Simulation summary

When a-Y₂O₃-La₂O₃-Al₂O₃ (molar ratio 86:8:6) is calculated with r²SCAN+rVV10 (remark: a learned potential made the glass), the specific heat capacity in the harmonic approximation at 500 K is 0.506 kJ/(kg K) and the specific heat capacity in the harmonic approximation at 600 K is 0.519 kJ/(kg K).
When a-TiO₂-SiO₂ (molar ratio 64:36) is calculated with r²SCAN+rVV10 (remark: a learned potential made the glass), the specific heat capacity in the harmonic approximation at 100 K is 0.250 kJ/(kg K), the specific heat capacity in the harmonic approximation at 150 K is 0.399 kJ/(kg K), the specific heat capacity in the harmonic approximation at 200 K is 0.521 kJ/(kg K), the specific heat capacity in the harmonic approximation at 250 K is 0.617 kJ/(kg K), the specific heat capacity in the harmonic approximation at 300 K is 0.693 kJ/(kg K) and the specific heat capacity in the harmonic approximation at 400 K is 0.798 kJ/(kg K).
We ran r²SCAN+rVV10 on a-Bi₂O₃-Ga₂O₃-PbO (molar ratio 61.8:20:18.2) (remark: a learned potential made the glass) and found that its specific heat capacity in the harmonic approximation at 100 K is 0.138 kJ/(kg K), its specific heat capacity in the harmonic approximation at 150 K is 0.182 kJ/(kg K), its specific heat capacity in the harmonic approximation at 200 K is 0.213 kJ/(kg K), its specific heat capacity in the harmonic approximation at 250 K is 0.236 kJ/(kg K), its specific heat capacity in the harmonic approximation at 300 K is 0.251 kJ/(kg K) and its specific heat capacity in the harmonic approximation at 400 K is 0.271 kJ/(kg K).
When a-HfO₂-TiO₂ (molar ratio 65:35) is calculated with r²SCAN+rVV10 (remark: a learned potential made the glass), the specific heat capacity in the harmonic approximation at 500 K is 0.402 kJ/(kg K) and the specific heat capacity in the harmonic approximation at 600 K is 0.417 kJ/(kg K).
When amorphous Nb54Hf46 oxide is calculated with r²SCAN+rVV10 (remark: a learned potential made the glass), the specific heat capacity in the harmonic approximation at 100 K is 0.150 kJ/(kg K), the specific heat capacity in the harmonic approximation at 150 K is 0.224 kJ/(kg K), the specific heat capacity in the harmonic approximation at 200 K is 0.283 kJ/(kg K), the specific heat capacity in the harmonic approximation at 250 K is 0.327 kJ/(kg K), the specific heat capacity in the harmonic approximation at 300 K is 0.360 kJ/(kg K) and the specific heat capacity in the harmonic approximation at 400 K is 0.403 kJ/(kg K).
We ran r²SCAN+rVV10 on a-SnO₂-Ga₂O₃-In₂O₃-ZnO (molar ratio 49.4:16.9:13:20.8) (remark: a learned potential made the glass) and found that its specific heat capacity in the harmonic approximation at 500 K is 0.477 kJ/(kg K) and its specific heat capacity in the harmonic approximation at 600 K is 0.492 kJ/(kg K).
When Co₅₅Fe₂₁Zr₁₄B₁₀ metallic glass is calculated with r²SCAN (remark: a learned potential made the glass), the specific heat capacity in the harmonic approximation at 100 K is 0.226 kJ/(kg K), the specific heat capacity in the harmonic approximation at 150 K is 0.304 kJ/(kg K), the specific heat capacity in the harmonic approximation at 200 K is 0.346 kJ/(kg K), the specific heat capacity in the harmonic approximation at 250 K is 0.371 kJ/(kg K), the specific heat capacity in the harmonic approximation at 300 K is 0.387 kJ/(kg K) and the specific heat capacity in the harmonic approximation at 400 K is 0.404 kJ/(kg K).
When a-Si (density 2.262 g/cm³) is calculated with r²SCAN+rVV10 (remark: a learned potential made the glass), the specific heat capacity in the harmonic approximation at 500 K is 0.821 kJ/(kg K) and the specific heat capacity in the harmonic approximation at 600 K is 0.841 kJ/(kg K).
When a-HfO₂-MgO (molar ratio 53:47) is calculated with r²SCAN+rVV10 (remark: a learned potential made the glass), the specific heat capacity in the harmonic approximation at 500 K is 0.432 kJ/(kg K) and the specific heat capacity in the harmonic approximation at 600 K is 0.446 kJ/(kg K).
When a-Y₀.₃₉Hf₀.₃₈La₀.₂₃O₀.₇₆N₀.₆₂ is calculated with r²SCAN+rVV10 (remark: a learned potential made the glass), the specific heat capacity in the harmonic approximation at 100 K is 0.144 kJ/(kg K), the specific heat capacity in the harmonic approximation at 150 K is 0.206 kJ/(kg K), the specific heat capacity in the harmonic approximation at 200 K is 0.251 kJ/(kg K), the specific heat capacity in the harmonic approximation at 250 K is 0.283 kJ/(kg K), the specific heat capacity in the harmonic approximation at 300 K is 0.306 kJ/(kg K) and the specific heat capacity in the harmonic approximation at 400 K is 0.334 kJ/(kg K).
We ran r²SCAN+rVV10 on a-In₂O₃-HfO₂-SnO₂ (molar ratio 41.8:42.6:15.6) (remark: a learned potential made the glass) and found that its specific heat capacity in the harmonic approximation at 100 K is 0.146 kJ/(kg K), its specific heat capacity in the harmonic approximation at 150 K is 0.211 kJ/(kg K), its specific heat capacity in the harmonic approximation at 200 K is 0.262 kJ/(kg K), its specific heat capacity in the harmonic approximation at 250 K is 0.299 kJ/(kg K), its specific heat capacity in the harmonic approximation at 300 K is 0.326 kJ/(kg K) and its specific heat capacity in the harmonic approximation at 400 K is 0.359 kJ/(kg K).
When amorphous Hf56Al20Zr17Nb7 oxide is calculated with r²SCAN+rVV10 (remark: a learned potential made the glass), the specific heat capacity in the harmonic approximation at 100 K is 0.133 kJ/(kg K), the specific heat capacity in the harmonic approximation at 150 K is 0.205 kJ/(kg K), the specific heat capacity in the harmonic approximation at 200 K is 0.263 kJ/(kg K), the specific heat capacity in the harmonic approximation at 250 K is 0.307 kJ/(kg K), the specific heat capacity in the harmonic approximation at 300 K is 0.340 kJ/(kg K) and the specific heat capacity in the harmonic approximation at 400 K is 0.382 kJ/(kg K).
We ran r²SCAN+rVV10 on a-HfO₂-ZrO₂-Y₂O₃ (molar ratio 55.9:32.4:11.7) (remark: a learned potential made the glass) and found that its specific heat capacity in the harmonic approximation at 100 K is 0.139 kJ/(kg K), its specific heat capacity in the harmonic approximation at 150 K is 0.211 kJ/(kg K), its specific heat capacity in the harmonic approximation at 200 K is 0.267 kJ/(kg K), its specific heat capacity in the harmonic approximation at 250 K is 0.308 kJ/(kg K), its specific heat capacity in the harmonic approximation at 300 K is 0.337 kJ/(kg K) and its specific heat capacity in the harmonic approximation at 400 K is 0.374 kJ/(kg K).
We ran r²SCAN+rVV10 on amorphous Al86Hf7Si7 oxide (remark: a learned potential made the glass) and found that its specific heat capacity in the harmonic approximation at 100 K is 0.192 kJ/(kg K), its specific heat capacity in the harmonic approximation at 150 K is 0.339 kJ/(kg K), its specific heat capacity in the harmonic approximation at 200 K is 0.470 kJ/(kg K), its specific heat capacity in the harmonic approximation at 250 K is 0.578 kJ/(kg K), its specific heat capacity in the harmonic approximation at 300 K is 0.663 kJ/(kg K) and its specific heat capacity in the harmonic approximation at 400 K is 0.782 kJ/(kg K).
We ran r²SCAN+rVV10 on a-Se₅₅Ge₃₃As₁₂ (remark: a learned potential made the glass) and found that its specific heat capacity in the harmonic approximation at 100 K is 0.221 kJ/(kg K), its specific heat capacity in the harmonic approximation at 150 K is 0.267 kJ/(kg K), its specific heat capacity in the harmonic approximation at 200 K is 0.289 kJ/(kg K), its specific heat capacity in the harmonic approximation at 250 K is 0.302 kJ/(kg K), its specific heat capacity in the harmonic approximation at 300 K is 0.309 kJ/(kg K) and its specific heat capacity in the harmonic approximation at 400 K is 0.316 kJ/(kg K).
We ran r²SCAN+rVV10 on a-ZrO₂-La₂O₃-HfO₂ (molar ratio 82.6:8.7:8.7) (remark: a learned potential made the glass) and found that its specific heat capacity in the harmonic approximation at 100 K is 0.167 kJ/(kg K), its specific heat capacity in the harmonic approximation at 150 K is 0.258 kJ/(kg K), its specific heat capacity in the harmonic approximation at 200 K is 0.327 kJ/(kg K), its specific heat capacity in the harmonic approximation at 250 K is 0.377 kJ/(kg K), its specific heat capacity in the harmonic approximation at 300 K is 0.412 kJ/(kg K) and its specific heat capacity in the harmonic approximation at 400 K is 0.457 kJ/(kg K).
We ran r²SCAN on Fe₆₂B₂₄Co₇Hf₇ metallic glass (remark: a learned potential made the glass) and found that its specific heat capacity in the harmonic approximation at 100 K is 0.200 kJ/(kg K), its specific heat capacity in the harmonic approximation at 150 K is 0.284 kJ/(kg K), its specific heat capacity in the harmonic approximation at 200 K is 0.337 kJ/(kg K), its specific heat capacity in the harmonic approximation at 250 K is 0.370 kJ/(kg K), its specific heat capacity in the harmonic approximation at 300 K is 0.392 kJ/(kg K) and its specific heat capacity in the harmonic approximation at 400 K is 0.418 kJ/(kg K).
We ran r²SCAN on Zr₅₀Si₃₁Ti₁₉ metallic glass (remark: a learned potential made the glass) and found that its specific heat capacity in the harmonic approximation at 500 K is 0.381 kJ/(kg K) and its specific heat capacity in the harmonic approximation at 600 K is 0.384 kJ/(kg K).
We ran r²SCAN+rVV10 on a-Al₂O₃-BaO-ZrO₂-SiO₂ (molar ratio 24.2:31.1:24.8:19.9) (remark: a learned potential made the glass) and found that its specific heat capacity in the harmonic approximation at 500 K is 0.591 kJ/(kg K) and its specific heat capacity in the harmonic approximation at 600 K is 0.617 kJ/(kg K).
We ran r²SCAN+rVV10 on a-SiO₂-CaO (molar ratio 68:32) (remark: a learned potential made the glass) and found that its specific heat capacity in the harmonic approximation at 100 K is 0.287 kJ/(kg K), its specific heat capacity in the harmonic approximation at 150 K is 0.438 kJ/(kg K), its specific heat capacity in the harmonic approximation at 200 K is 0.559 kJ/(kg K), its specific heat capacity in the harmonic approximation at 250 K is 0.655 kJ/(kg K), its specific heat capacity in the harmonic approximation at 300 K is 0.733 kJ/(kg K) and its specific heat capacity in the harmonic approximation at 400 K is 0.849 kJ/(kg K).
We ran r²SCAN+rVV10 on amorphous Bi13Al8Te79 oxide (remark: a learned potential made the glass) and found that its specific heat capacity in the harmonic approximation at 500 K is 0.407 kJ/(kg K) and its specific heat capacity in the harmonic approximation at 600 K is 0.419 kJ/(kg K).
When a-SnO₂-Al₂O₃ (molar ratio 88.3:11.7) is calculated with r²SCAN+rVV10 (remark: a learned potential made the glass), the specific heat capacity in the harmonic approximation at 500 K is 0.490 kJ/(kg K) and the specific heat capacity in the harmonic approximation at 600 K is 0.508 kJ/(kg K).
We ran r²SCAN+rVV10 on a-SiO₂-Li₂O (molar ratio 94.7:5.3) (remark: a learned potential made the glass) and found that its specific heat capacity in the harmonic approximation at 100 K is 0.272 kJ/(kg K), its specific heat capacity in the harmonic approximation at 150 K is 0.428 kJ/(kg K), its specific heat capacity in the harmonic approximation at 200 K is 0.560 kJ/(kg K), its specific heat capacity in the harmonic approximation at 250 K is 0.671 kJ/(kg K), its specific heat capacity in the harmonic approximation at 300 K is 0.764 kJ/(kg K) and its specific heat capacity in the harmonic approximation at 400 K is 0.907 kJ/(kg K).
When Ni₅₂Ir₃₉Ta₉ metallic glass is calculated with r²SCAN (remark: a learned potential made the glass; some cells are partly ordered), the specific heat capacity in the harmonic approximation at 100 K is 0.130 kJ/(kg K), the specific heat capacity in the harmonic approximation at 150 K is 0.164 kJ/(kg K), the specific heat capacity in the harmonic approximation at 200 K is 0.179 kJ/(kg K), the specific heat capacity in the harmonic approximation at 250 K is 0.188 kJ/(kg K), the specific heat capacity in the harmonic approximation at 300 K is 0.193 kJ/(kg K) and the specific heat capacity in the harmonic approximation at 400 K is 0.198 kJ/(kg K).
When a-La₂O₃-TiO₂ (molar ratio 78.6:21.4) is calculated with r²SCAN+rVV10 (remark: a learned potential made the glass), the specific heat capacity in the harmonic approximation at 500 K is 0.390 kJ/(kg K) and the specific heat capacity in the harmonic approximation at 600 K is 0.398 kJ/(kg K).
When a-B₂O₃-SrO (molar ratio 46:54) is calculated with r²SCAN+rVV10 (remark: a learned potential made the glass), the specific heat capacity in the harmonic approximation at 500 K is 0.748 kJ/(kg K) and the specific heat capacity in the harmonic approximation at 600 K is 0.795 kJ/(kg K).
We ran r²SCAN+rVV10 on a-Sb₄₅S₃₁Ge₁₈Se₆ (remark: a learned potential made the glass) and found that its specific heat capacity in the harmonic approximation at 100 K is 0.205 kJ/(kg K), its specific heat capacity in the harmonic approximation at 150 K is 0.245 kJ/(kg K), its specific heat capacity in the harmonic approximation at 200 K is 0.266 kJ/(kg K), its specific heat capacity in the harmonic approximation at 250 K is 0.277 kJ/(kg K), its specific heat capacity in the harmonic approximation at 300 K is 0.284 kJ/(kg K) and its specific heat capacity in the harmonic approximation at 400 K is 0.292 kJ/(kg K).
When amorphous W49Ni30N21 is calculated with r²SCAN (remark: a learned potential made the glass), the specific heat capacity in the harmonic approximation at 500 K is 0.213 kJ/(kg K) and the specific heat capacity in the harmonic approximation at 600 K is 0.216 kJ/(kg K).
When a-Ge₃₈Se₃₃Sb₂₉ is calculated with r²SCAN+rVV10 (remark: a learned potential made the glass), the specific heat capacity in the harmonic approximation at 100 K is 0.204 kJ/(kg K), the specific heat capacity in the harmonic approximation at 150 K is 0.239 kJ/(kg K), the specific heat capacity in the harmonic approximation at 200 K is 0.255 kJ/(kg K), the specific heat capacity in the harmonic approximation at 250 K is 0.264 kJ/(kg K), the specific heat capacity in the harmonic approximation at 300 K is 0.269 kJ/(kg K) and the specific heat capacity in the harmonic approximation at 400 K is 0.274 kJ/(kg K).
We ran r²SCAN+rVV10 on a-SiO₂-GeO₂ (molar ratio 55:45) (remark: a learned potential made the glass; the cells have voids) and found that its specific heat capacity in the harmonic approximation at 500 K is 0.758 kJ/(kg K) and its specific heat capacity in the harmonic approximation at 600 K is 0.802 kJ/(kg K).
We ran r²SCAN+rVV10 on a-SiO₂-MgO (molar ratio 59:41) (remark: a learned potential made the glass) and found that its specific heat capacity in the harmonic approximation at 500 K is 1.01 kJ/(kg K) and its specific heat capacity in the harmonic approximation at 600 K is 1.07 kJ/(kg K).
When a-Hf₀.₇₄Al₀.₁₈La₀.₀₈O₁.₂₅N₀.₄₂ is calculated with r²SCAN+rVV10 (remark: a learned potential made the glass), the specific heat capacity in the harmonic approximation at 100 K is 0.120 kJ/(kg K), the specific heat capacity in the harmonic approximation at 150 K is 0.177 kJ/(kg K), the specific heat capacity in the harmonic approximation at 200 K is 0.223 kJ/(kg K), the specific heat capacity in the harmonic approximation at 250 K is 0.258 kJ/(kg K), the specific heat capacity in the harmonic approximation at 300 K is 0.284 kJ/(kg K) and the specific heat capacity in the harmonic approximation at 400 K is 0.318 kJ/(kg K).